fcc Rh Σ3(111)[1-10] symmetrical tilt grain boundary with F solute, substituting for Rh 2.2 Å from the boundary plane, one solute atom per 0.75 nm²; r2SCAN meta-GGA (remark: this method missed its lab check); solute binding energy relative to a substitutional site in bulk Rh, negative if bound: -0.11 eV
Mn at the Rh(111)/α-quartz SiO2(0001) coincidence interface with O-terminated SiO2, one solute atom per 0.81 nm², matched at 13:4 surface cells, rotated by 13.9°, SiO2 strained by -1.5% and -1.5%; RPBE (remark: not checked against measurements; an idealized interface, with no sites tried inside the SiO2); energy change on moving the solute from a substitutional site in bulk Rh to the most stable segregation site: -0.93 eV
Mo at the Rh(111)/TiN(111) coincidence interface with Ti-terminated TiN, one solute atom per 1.00 nm², matched at 16:13 surface cells, rotated by 13.9°, TiN strained by -0.4% and -0.4%; r2SCAN meta-GGA (remark: not checked against measurements; an idealized interface, with no sites tried inside the TiN); energy change on moving the solute from a substitutional site in bulk Rh to the most stable segregation site: 0.23 eV
F segregant at the coincidence interface between Rh(111) and β-Si3N4(0001), substituting on the most open Rh site, one solute atom per 1.56 nm², matched at 25:3 surface cells, rotated by 30°, Si3N4 strained by 2% and 2%; r2SCAN meta-GGA (remark: not checked against measurements; an idealized interface, with no sites tried inside the Si3N4; the solute relaxes over 1 Å off that site); solute binding energy relative to a substitutional site in bulk Rh, negative if bound: -1.98 eV
S at the coincidence heterointerface of Rh(111) on Si-terminated 3C-SiC(111), one solute atom per 0.75 nm², matched at 4:3 surface cells, rotated by 30°, SiC strained by 0.7% and 0.7%; r2SCAN meta-GGA (remark: not checked against measurements; an idealized interface, with no sites tried inside the SiC); energy change on moving the solute from a substitutional site in bulk Rh to the most stable segregation site: -0.72 eV